Tl2BiInS4 (space group C2/c, No. 15) by r²SCAN+rVV10 -> E_form -0.60 eV atom⁻¹
Tc3AlC (space group Pm-3m, No. 221) by DFT (r2SCAN) -> E_form -0.04 eV atom⁻¹
TlIn3Se4 (space group I422) by DFT (r2SCAN) -> E_form -0.62 eV atom⁻¹
BaB2Se4 (space group Cccm, No. 66) by DFT (PBE) -> E_form -0.72 eV atom⁻¹